Relaxed structures from a DFT study of Na on Ga's site at the threading edge (a-type) dislocation in GaN (P63mc)

They can include metastable forms and reference structures, such as a clean host or a free molecule. Learned potentials proposed many of the starting structures, and made any amorphous part.

The defect in the dipole's cell (Ga339N340Na, charge +1, net moment 1 μB), relaxed in r2SCAN:
680
Lattice="27.1054 0 -0.0001 1.511 27.6512 -0.0001 0 0 10.3674" pbc="T T T"
Ga 16.188 1.607 0.006
Ga 19.522 1.55 0.007
Ga 22.864 1.6 0.007
Ga 26.253 1.75 0.006
Ga 12.818 1.76 0.006
Ga 2.558 1.928 0.006
Ga 9.425 1.938 0.005
Ga 5.995 2.113 0.003
Ga 17.88 4.283 0.005
Ga 21.164 4.272 0.005
Ga 24.47 4.346 0.003
Ga 14.588 4.376 0.002
Ga 0.715 4.503 0
Ga 11.26 4.536 -0.001
Ga 4.123 4.729 0.006
Ga 7.865 4.745 0.006
Ga 19.521 6.999 0.006
Ga 22.722 7.022 0.005
Ga 16.33 7.062 0.005
Ga 25.914 7.136 0.003
Ga 13.162 7.2 0.001
Ga 1.948 7.346 0.002
Ga 10.04 7.394 0.001
Ga 17.969 9.786 0.01
Ga 21.074 9.753 0.011
Ga 24.168 9.835 0.01
Ga 14.906 9.931 0.008
Ga 27.197 10.037 0.008
Ga 11.892 10.123 0.006
Ga 3.012 10.371 0.001
Ga 8.966 10.411 0.001
Ga 19.516 12.513 0.014
Ga 22.582 12.542 0.013
Ga 16.492 12.674 0.01
Ga 25.59 12.753 0.01
Ga 13.497 12.887 0.007
Ga 1.442 13.054 0.006
Ga 10.523 13.119 0.006
Ga 4.449 13.263 0.004
Ga 7.511 13.282 0.004
Ga 21.038 15.219 0.023
Ga 18.051 15.391 0.008
Ga 24.02 15.448 0.025
Ga 15.076 15.653 0.01
Ga 26.975 15.764 0.009
Ga 12.077 15.857 0.009
Ga 2.89 15.971 0.008
Ga 9.043 16.01 0.008
Ga 5.965 16.052 0.006
Ga 19.651 18.055 0.008
Ga 22.415 18.086 0.034
Ga 16.733 18.406 0.014
Ga 25.32 18.473 0.026
Ga 13.701 18.6 0.01
Ga 1.261 18.681 0.01
Ga 10.622 18.742 0.009
Ga 4.37 18.791 0.008
Ga 7.503 18.81 0.007
Ga 18.867 21.114 0.014
Ga 23.201 21.137 0.045
Ga 15.578 21.288 0
Ga 26.487 21.33 0.011
Ga 12.341 21.443 0.006
Ga 2.646 21.483 0.006
Ga 9.117 21.535 0.006
Ga 5.888 21.551 0.006
Ga 21.052 23.71 0.021
Ga 17.532 23.893 0.013
Ga 24.545 23.916 0.025
Ga 14.143 24.073 0.008
Ga 27.946 24.096 0.008
Ga 4.195 24.236 0.006
Ga 10.807 24.22 0.006
Ga 7.505 24.277 0.006
Ga 19.349 26.493 0.009
Ga 22.727 26.498 0.009
Ga 15.942 26.655 0.009
Ga 26.144 26.665 0.01
Ga 2.444 26.836 0.008
Ga 12.553 26.831 0.007
Ga 5.835 26.985 0.005
Ga 9.175 26.984 0.005
N 27.211 10.047 1.95
N 3.034 10.375 1.929
N 8.942 10.415 1.929
N 5.988 10.647 1.905
N 19.516 12.523 1.948
N 22.572 12.554 1.947
N 25.58 12.766 1.949
N 1.431 13.067 1.944
N 10.532 13.133 1.945
N 4.436 13.292 1.935
N 7.525 13.312 1.935
N 21.017 15.223 1.94
N 18.046 15.404 1.942
N 26.963 15.786 1.949
N 2.88 15.989 1.945
N 9.057 16.029 1.947
N 5.966 16.067 1.945
N 22.411 18.042 1.893
N 19.588 18.056 1.931
N 23.452 21.267 1.887
N 19.519 1.527 1.971
N 16.19 1.579 1.972
N 22.859 1.571 1.973
N 12.819 1.733 1.971
N 26.257 1.725 1.971
N 2.564 1.903 1.973
N 9.423 1.915 1.973
N 5.997 2.078 1.98
N 17.878 4.268 1.966
N 21.164 4.255 1.966
N 24.476 4.327 1.967
N 14.583 4.361 1.967
N 0.736 4.49 1.969
N 11.242 4.525 1.97
N 4.171 4.701 1.978
N 7.819 4.718 1.978
N 19.522 6.995 1.961
N 22.734 7.018 1.961
N 16.318 7.061 1.961
N 25.958 7.135 1.961
N 13.117 7.204 1.962
N 2.095 7.356 1.958
N 9.891 7.406 1.959
N 5.212 7.792 1.956
N 6.78 7.802 1.957
N 17.971 9.794 1.954
N 21.076 9.759 1.954
N 24.171 9.843 1.953
N 14.903 9.945 1.955
N 11.876 10.14 1.952
N 16.5 12.691 1.951
N 13.508 12.912 1.953
N 24.017 15.452 1.954
N 15.087 15.68 1.955
N 12.09 15.878 1.951
N 16.712 18.43 1.956
N 25.328 18.508 1.959
N 13.695 18.618 1.953
N 1.266 18.691 1.951
N 4.374 18.797 1.952
N 7.508 18.816 1.952
N 10.627 18.753 1.953
N 18.745 21.11 1.968
N 15.528 21.295 1.955
N 26.565 21.342 1.959
N 12.331 21.439 1.959
N 2.668 21.476 1.959
N 5.896 21.543 1.959
N 9.118 21.529 1.96
N 21.029 23.648 1.997
N 17.537 23.854 1.981
N 24.575 23.943 1.983
N 14.147 24.049 1.97
N 27.956 24.08 1.968
N 4.197 24.215 1.967
N 10.813 24.2 1.967
N 7.509 24.259 1.967
N 19.351 26.457 1.98
N 22.714 26.466 1.98
N 15.948 26.62 1.974
N 26.15 26.648 1.973
N 2.446 26.809 1.971
N 12.558 26.802 1.971
N 5.833 26.958 1.972
N 9.182 26.957 1.973
Ga 17.849 0.673 2.599
Ga 21.194 0.678 2.599
Ga 14.473 0.818 2.599
Ga 24.594 0.83 2.6
Ga 0.893 0.996 2.6
Ga 11.084 0.995 2.599
Ga 4.31 1.163 2.597
Ga 7.68 1.164 2.597
Ga 16.214 3.431 2.598
Ga 19.519 3.376 2.599
Ga 22.833 3.419 2.599
Ga 12.878 3.578 2.598
Ga 26.192 3.562 2.599
Ga 2.487 3.745 2.603
Ga 9.497 3.761 2.602
Ga 5.996 3.959 2.603
Ga 17.905 6.111 2.6
Ga 21.136 6.096 2.6
Ga 14.68 6.205 2.598
Ga 24.378 6.167 2.599
Ga 0.534 6.326 2.597
Ga 11.445 6.368 2.597
Ga 3.821 6.526 2.598
Ga 8.172 6.546 2.598
Ga 19.517 8.829 2.603
Ga 16.394 8.898 2.603
Ga 22.652 8.852 2.603
Ga 13.318 9.047 2.602
Ga 25.762 8.969 2.603
Ga 1.703 9.181 2.602
Ga 10.288 9.239 2.602
Ga 4.61 9.55 2.594
Ga 7.376 9.565 2.594
Ga 17.969 11.618 2.605
Ga 21.057 11.581 2.604
Ga 24.137 11.671 2.603
Ga 14.937 11.784 2.602
Ga 27.154 11.889 2.599
Ga 11.941 11.99 2.599
Ga 3.005 12.196 2.597
Ga 8.969 12.236 2.597
Ga 5.985 12.403 2.596
Ga 19.498 14.324 2.61
Ga 22.582 14.362 2.603
Ga 16.487 14.514 2.602
Ga 25.584 14.598 2.601
Ga 13.518 14.756 2.6
Ga 1.431 14.899 2.598
Ga 10.525 14.964 2.598
Ga 4.441 15.096 2.599
Ga 7.503 15.116 2.598
Ga 21.063 17 2.594
Ga 18.03 17.192 2.605
Ga 23.966 17.292 2.578
Ga 15.124 17.521 2.603
Ga 26.909 17.625 2.6
Ga 12.113 17.713 2.599
Ga 2.847 17.811 2.598
Ga 5.945 17.887 2.598
Ga 9.049 17.851 2.598
Ga 16.979 20.252 2.597
Ga 13.866 20.447 2.594
Ga 25.014 20.354 2.553
Ga 28.204 20.515 2.592
Ga 4.299 20.624 2.594
Ga 7.502 20.644 2.595
Ga 10.694 20.582 2.595
Ga 19.204 22.942 2.615
Ga 22.938 22.941 2.587
Ga 15.771 23.124 2.598
Ga 26.314 23.163 2.588
Ga 2.559 23.306 2.594
Ga 12.435 23.274 2.596
Ga 5.863 23.377 2.595
Ga 9.144 23.364 2.596
Ga 21.039 25.557 2.6
Ga 17.607 25.711 2.598
Ga 24.484 25.756 2.603
Ga 14.207 25.89 2.598
Ga 27.889 25.911 2.598
Ga 10.837 26.044 2.597
Ga 4.168 26.055 2.597
Ga 7.506 26.103 2.596
Ga 19.746 19.729 2.674
Na 22.315 19.874 2.999
N 0.451 6.317 4.547
N 11.531 6.355 4.547
N 3.563 6.484 4.527
N 8.436 6.503 4.527
N 19.514 8.83 4.547
N 16.398 8.893 4.546
N 22.644 8.851 4.546
N 13.337 9.033 4.544
N 25.744 8.96 4.543
N 1.663 9.162 4.537
N 10.331 9.216 4.538
N 4.538 9.535 4.506
N 7.452 9.55 4.507
N 17.962 11.614 4.544
N 21.055 11.579 4.543
N 24.14 11.662 4.541
N 14.933 11.771 4.544
N 27.157 11.876 4.54
N 11.939 11.972 4.542
N 3.001 12.19 4.529
N 8.976 12.23 4.529
N 5.986 12.368 4.516
N 19.49 14.327 4.539
N 22.584 14.356 4.536
N 16.486 14.513 4.541
N 25.586 14.591 4.54
N 13.515 14.741 4.545
N 1.436 14.888 4.538
N 10.521 14.954 4.539
N 4.448 15.08 4.533
N 7.497 15.1 4.534
N 21.021 17.001 4.519
N 18.068 17.226 4.53
N 23.956 17.294 4.528
N 15.148 17.512 4.548
N 26.898 17.612 4.544
N 12.121 17.704 4.546
N 2.843 17.804 4.542
N 9.048 17.844 4.543
N 5.943 17.882 4.542
N 17.141 20.242 4.55
N 24.891 20.313 4.543
N 17.846 0.692 4.567
N 21.196 0.698 4.567
N 14.472 0.84 4.563
N 24.588 0.852 4.564
N 0.889 1.023 4.564
N 11.086 1.018 4.564
N 4.315 1.196 4.568
N 7.677 1.194 4.568
N 16.215 3.446 4.559
N 19.518 3.39 4.56
N 22.83 3.438 4.56
N 12.887 3.592 4.559
N 26.181 3.58 4.56
N 2.473 3.759 4.567
N 9.512 3.771 4.566
N 5.997 4.018 4.579
N 17.909 6.117 4.553
N 21.128 6.104 4.553
N 14.706 6.206 4.551
N 24.351 6.174 4.551
N 20.263 19.878 4.555
N 13.914 20.445 4.554
N 28.162 20.517 4.552
N 4.286 20.629 4.551
N 7.501 20.649 4.551
N 10.708 20.584 4.552
N 19.212 22.931 4.583
N 22.854 22.969 4.575
N 15.79 23.122 4.567
N 26.292 23.17 4.561
N 2.551 23.324 4.558
N 12.444 23.285 4.56
N 5.861 23.393 4.557
N 9.146 23.378 4.557
N 21.032 25.579 4.577
N 17.608 25.731 4.566
N 24.469 25.765 4.571
N 14.211 25.909 4.563
N 27.883 25.935 4.563
N 4.17 26.083 4.563
N 7.506 26.124 4.561
N 10.836 26.067 4.563
Ga 4.884 7.71 5.091
Ga 7.109 7.724 5.091
N 21.647 19.899 5.143
Ga 16.187 1.607 5.19
Ga 19.521 1.551 5.191
Ga 22.864 1.601 5.191
Ga 12.818 1.761 5.189
Ga 26.253 1.751 5.191
Ga 2.558 1.928 5.19
Ga 9.425 1.938 5.189
Ga 5.995 2.113 5.186
Ga 17.88 4.284 5.189
Ga 21.163 4.272 5.189
Ga 24.47 4.346 5.187
Ga 14.588 4.376 5.186
Ga 0.715 4.503 5.184
Ga 11.26 4.536 5.183
Ga 4.123 4.729 5.19
Ga 7.865 4.745 5.19
Ga 19.521 6.999 5.19
Ga 22.722 7.023 5.189
Ga 16.33 7.062 5.189
Ga 25.914 7.137 5.186
Ga 13.162 7.2 5.185
Ga 1.948 7.347 5.185
Ga 10.04 7.394 5.185
Ga 17.969 9.787 5.194
Ga 21.074 9.754 5.194
Ga 24.168 9.837 5.194
Ga 14.905 9.931 5.192
Ga 27.196 10.038 5.191
Ga 11.891 10.123 5.19
Ga 3.012 10.372 5.184
Ga 8.966 10.411 5.184
Ga 5.988 10.571 5.172
Ga 19.515 12.514 5.199
Ga 22.581 12.545 5.197
Ga 16.49 12.673 5.195
Ga 25.588 12.756 5.192
Ga 13.496 12.887 5.191
Ga 1.441 13.055 5.189
Ga 10.523 13.119 5.189
Ga 4.449 13.263 5.187
Ga 7.511 13.282 5.188
Ga 21.033 15.223 5.198
Ga 18.044 15.388 5.201
Ga 24.017 15.458 5.189
Ga 15.073 15.652 5.195
Ga 26.974 15.767 5.192
Ga 12.076 15.857 5.193
Ga 2.889 15.971 5.191
Ga 9.042 16.01 5.191
Ga 5.964 16.052 5.19
Ga 19.625 18.047 5.206
Ga 16.721 18.405 5.204
Ga 25.305 18.483 5.186
Ga 13.696 18.6 5.196
Ga 1.256 18.68 5.191
Ga 10.62 18.742 5.193
Ga 4.368 18.791 5.191
Ga 7.501 18.81 5.191
Ga 18.817 21.13 5.203
Ga 23.217 21.181 5.24
Ga 15.567 21.289 5.19
Ga 26.483 21.33 5.177
Ga 12.338 21.443 5.19
Ga 2.644 21.483 5.188
Ga 9.115 21.535 5.19
Ga 5.887 21.551 5.189
Ga 21.046 23.711 5.205
Ga 17.528 23.901 5.2
Ga 24.555 23.928 5.194
Ga 14.141 24.074 5.192
Ga 27.947 24.097 5.19
Ga 4.195 24.236 5.189
Ga 10.806 24.22 5.19
Ga 7.504 24.277 5.189
Ga 19.349 26.494 5.192
Ga 22.724 26.5 5.194
Ga 15.941 26.657 5.192
Ga 26.147 26.669 5.195
Ga 2.444 26.837 5.191
Ga 12.552 26.832 5.191
Ga 5.835 26.985 5.189
Ga 9.175 26.984 5.189
Ga 22.395 18.064 5.271
N 19.522 6.996 7.145
N 22.734 7.018 7.145
N 16.319 7.062 7.145
N 25.957 7.135 7.145
N 13.118 7.205 7.146
N 2.095 7.355 7.142
N 9.891 7.407 7.142
N 5.211 7.792 7.14
N 6.78 7.802 7.141
N 17.973 9.799 7.138
N 21.076 9.761 7.138
N 24.171 9.844 7.136
N 14.904 9.946 7.139
N 27.211 10.047 7.133
N 11.877 10.14 7.135
N 3.034 10.374 7.113
N 8.942 10.415 7.113
N 5.987 10.647 7.089
N 19.521 12.535 7.132
N 22.572 12.56 7.131
N 16.503 12.695 7.135
N 25.58 12.764 7.131
N 13.509 12.912 7.136
N 1.432 13.065 7.127
N 10.533 13.133 7.128
N 4.435 13.292 7.119
N 7.525 13.312 7.119
N 21.032 15.252 7.116
N 18.052 15.417 7.132
N 24.019 15.452 7.123
N 15.088 15.681 7.138
N 26.965 15.78 7.134
N 12.09 15.877 7.135
N 2.88 15.988 7.129
N 9.058 16.029 7.13
N 5.967 16.066 7.129
N 19.598 18.086 7.109
N 16.711 18.435 7.142
N 25.345 18.492 7.128
N 13.695 18.617 7.138
N 1.275 18.693 7.132
N 4.377 18.797 7.134
N 7.509 18.816 7.136
N 10.627 18.752 7.136
N 18.661 21.131 7.132
N 15.518 21.292 7.143
N 26.562 21.337 7.132
N 12.327 21.439 7.143
N 2.67 21.477 7.141
N 5.896 21.544 7.143
N 9.118 21.529 7.143
N 19.52 1.524 7.155
N 16.191 1.579 7.156
N 22.859 1.568 7.156
N 12.819 1.734 7.155
N 26.253 1.719 7.155
N 2.563 1.902 7.157
N 9.423 1.915 7.157
N 5.997 2.078 7.163
N 17.879 4.268 7.15
N 21.165 4.254 7.15
N 24.475 4.326 7.151
N 14.584 4.361 7.151
N 0.734 4.487 7.153
N 11.242 4.526 7.154
N 4.17 4.7 7.162
N 7.818 4.718 7.162
N 22.485 18.053 7.17
N 23.433 21.166 7.16
N 21.028 23.634 7.179
N 17.528 23.867 7.165
N 24.552 23.893 7.158
N 14.145 24.051 7.153
N 27.951 24.074 7.152
N 4.197 24.215 7.15
N 10.813 24.2 7.151
N 7.508 24.259 7.15
N 19.351 26.454 7.163
N 22.714 26.456 7.164
N 15.946 26.623 7.157
N 26.141 26.631 7.158
N 2.443 26.806 7.154
N 12.558 26.803 7.155
N 5.832 26.958 7.156
N 9.182 26.957 7.156
Ga 22.206 19.859 7.689
Ga 17.85 0.672 7.783
Ga 21.195 0.672 7.784
Ga 14.472 0.82 7.783
Ga 24.589 0.82 7.784
Ga 0.891 0.994 7.784
Ga 11.084 0.996 7.783
Ga 4.309 1.163 7.781
Ga 7.68 1.164 7.781
Ga 16.214 3.431 7.782
Ga 19.52 3.374 7.783
Ga 22.833 3.416 7.783
Ga 12.878 3.579 7.782
Ga 26.19 3.558 7.783
Ga 2.486 3.744 7.786
Ga 9.497 3.761 7.785
Ga 5.995 3.959 7.786
Ga 17.905 6.111 7.783
Ga 21.136 6.096 7.783
Ga 14.681 6.206 7.782
Ga 24.377 6.167 7.782
Ga 0.533 6.324 7.781
Ga 11.445 6.369 7.78
Ga 3.821 6.525 7.781
Ga 8.172 6.546 7.782
Ga 19.518 8.831 7.787
Ga 16.396 8.901 7.787
Ga 22.652 8.853 7.786
Ga 13.319 9.047 7.786
Ga 25.761 8.969 7.786
Ga 1.702 9.18 7.786
Ga 10.288 9.239 7.785
Ga 4.61 9.549 7.778
Ga 7.376 9.565 7.777
Ga 17.972 11.624 7.789
Ga 21.058 11.584 7.789
Ga 24.136 11.671 7.787
Ga 14.939 11.786 7.786
Ga 27.154 11.886 7.783
Ga 11.942 11.99 7.782
Ga 3.006 12.194 7.781
Ga 8.97 12.236 7.78
Ga 5.985 12.403 7.78
Ga 19.508 14.339 7.791
Ga 22.584 14.367 7.789
Ga 16.493 14.521 7.787
Ga 25.586 14.589 7.784
Ga 13.52 14.757 7.784
Ga 1.435 14.895 7.783
Ga 10.526 14.963 7.782
Ga 4.442 15.095 7.783
Ga 7.503 15.116 7.782
Ga 21.04 17.015 7.803
Ga 18.051 17.22 7.789
Ga 24.046 17.249 7.812
Ga 15.129 17.522 7.787
Ga 26.932 17.617 7.783
Ga 12.114 17.712 7.783
Ga 2.854 17.81 7.783
Ga 5.947 17.887 7.781
Ga 9.05 17.851 7.782
Ga 19.848 19.842 7.785
Ga 16.989 20.257 7.789
Ga 25.089 20.304 7.797
Ga 13.864 20.447 7.779
Ga 28.214 20.516 7.776
Ga 4.301 20.624 7.778
Ga 7.502 20.644 7.779
Ga 10.693 20.582 7.779
Ga 19.184 22.931 7.792
Ga 22.91 22.947 7.807
Ga 15.768 23.122 7.78
Ga 26.316 23.153 7.779
Ga 2.56 23.306 7.778
Ga 12.434 23.274 7.779
Ga 5.862 23.377 7.779
Ga 9.143 23.364 7.779
Ga 21.036 25.553 7.785
Ga 17.604 25.716 7.784
Ga 24.476 25.73 7.786
Ga 14.206 25.891 7.782
Ga 27.887 25.906 7.783
Ga 10.837 26.044 7.781
Ga 4.168 26.055 7.781
Ga 7.506 26.103 7.78
N 14.472 0.839 9.747
N 24.587 0.849 9.747
N 0.889 1.022 9.748
N 11.086 1.017 9.747
N 16.215 3.445 9.743
N 19.518 3.39 9.743
N 22.83 3.437 9.743
N 12.887 3.592 9.743
N 26.181 3.579 9.743
N 17.909 6.117 9.736
N 21.128 6.104 9.736
N 14.706 6.206 9.734
N 24.351 6.173 9.734
N 0.451 6.316 9.73
N 11.531 6.355 9.731
N 3.563 6.483 9.71
N 8.436 6.503 9.711
N 19.514 8.829 9.73
N 22.645 8.85 9.729
N 16.398 8.893 9.729
N 13.337 9.033 9.727
N 25.744 8.959 9.726
N 1.663 9.161 9.721
N 10.331 9.216 9.722
N 4.538 9.534 9.69
N 7.452 9.55 9.69
N 17.962 11.614 9.726
N 21.055 11.577 9.727
N 24.142 11.659 9.725
N 14.934 11.772 9.727
N 27.158 11.873 9.724
N 11.94 11.972 9.726
N 3.002 12.189 9.712
N 8.977 12.23 9.713
N 5.987 12.368 9.7
N 19.496 14.324 9.719
N 22.588 14.352 9.72
N 16.489 14.514 9.725
N 25.587 14.586 9.723
N 13.517 14.741 9.729
N 1.439 14.886 9.722
N 10.522 14.954 9.723
N 4.449 15.08 9.717
N 7.498 15.1 9.717
N 21.027 16.982 9.701
N 18.083 17.23 9.718
N 23.992 17.268 9.726
N 15.154 17.513 9.732
N 26.911 17.607 9.726
N 12.124 17.704 9.73
N 2.848 17.803 9.726
N 9.05 17.844 9.727
N 5.945 17.882 9.726
N 20.237 19.833 9.738
N 21.811 19.854 9.687
N 24.925 20.291 9.737
N 13.919 20.445 9.74
N 28.166 20.518 9.735
N 4.288 20.629 9.735
N 7.503 20.649 9.735
N 10.71 20.584 9.736
N 15.791 23.122 9.749
N 26.29 23.166 9.746
N 2.551 23.324 9.742
N 12.445 23.285 9.744
N 5.862 23.393 9.741
N 9.147 23.378 9.741
N 14.211 25.909 9.747
N 27.883 25.934 9.747
N 4.17 26.083 9.746
N 7.507 26.124 9.745
N 10.836 26.067 9.747
N 17.846 0.692 9.75
N 21.197 0.696 9.75
N 4.315 1.195 9.752
N 7.677 1.194 9.752
N 2.473 3.758 9.75
N 9.512 3.771 9.75
N 5.997 4.018 9.763
N 17.158 20.247 9.751
N 19.216 22.924 9.766
N 22.847 22.967 9.754
N 21.031 25.58 9.76
N 17.609 25.728 9.753
N 24.468 25.754 9.75
Ga 4.884 7.71 10.275
Ga 7.11 7.724 10.275
Ga 5.989 10.57 10.356
